Simulation summary

| Crystal | Space group | Case | Method | Result | observed |
|---|---|---|---|---|---|
| Li5CuSe3 | P3m1 | - | r2SCANh | calculated least direct gap 2.62 eV; density 3.59 g/cm³; energy above competing phases 9 meV/atom | - |
| CaMn2P2 | P-3m1 | - | LDA+U, by the generalised Bloch theorem | gain of a spin spiral over the lowest collinear order, by the generalised Bloch theorem 5.3 meV per magnetic atom; period of the spin spiral, by the generalised Bloch theorem 14.0 Å | - |
| Li3InCl6 | Fmmm | - | DFT (PBEsol) | net magnetic moment 0.0 μB/atom | - |
| LuPtSn | P-62m | - | r2SCAN meta-GGA | bulk modulus 126 GPa | - |
| KCoCl3 | P4/mmm | - | r2SCAN+rVV10 | net magnetic moment 0.0 μB/atom | - |
| NaPbF3 | Cmcm | - | r2SCAN meta-GGA | net magnetic moment 0.0 μB/atom | - |
| Na3ThCl7 | P63mc | - | r2SCAN+rVV10 | density 3.31 g/cm³; energy above competing phases 43 meV/atom; cohesive energy 4.03 eV/atom | - |
| KAuSn2 | I-42m | - | HSE06 hybrid DFT | calculated least direct gap 0.76 eV | - |
| Pt2CuZn | P4/mmm | - | r2SCAN meta-GGA | density 15.63 g/cm³; energy above competing phases 6 meV/atom; cohesive energy 4.59 eV/atom; states at Fermi level 0.32 per eV per atom | - |
| Li3AuSe2 | Ibam | - | HSE06 hybrid DFT | calculated band gap 2.9 eV | - |
| FeVO3 | R-3 | transition: Curie | r2SCAN+U fit to orders | Curie-Weiss temperature by the fit to orders -580 K; magnon bandwidth by the fit to orders 207 meV; spin-wave stiffness by the fit to orders 340 meV Å² | - |
| TiNb2Br7 | I4/mmm | - | r2SCAN+D4 | net magnetic moment 0.0 μB/atom | - |
| GeAs | C2/m | - | r2SCAN meta-GGA | density 4.92 g/cm³; energy above competing phases -13 meV/atom; cohesive energy 3.44 eV/atom | density 5.37 g/cm³ (SiAs type, directly measured density) |
| LiAcSiO4 | I-4 | - | HSE06 hybrid DFT | calculated band gap 6.7 eV | - |
| double perovskite Ca2FeOsO6 | P21/c | - | r2SCAN+U | formation energy -2.3 eV/atom | - |
| LiBC3 | Cmmm | - | DFT (PBEsol) | volume 9 Å³/atom | - |